First-principles data

Formula, Symmetry, Case, Functional, Theoretical widest gap near the Fermi level [eV], Theoretical gap between filled and empty levels [eV]
PbSiC₂, P3m1, "substitutional Ga impurity at the Si site (Ga_Si) (site 2 of 3), 1 in 9", HSE, 0.877, 0.000
Al₃ScO₆, P3̄m1, -, revPBE, 4.235, 4.235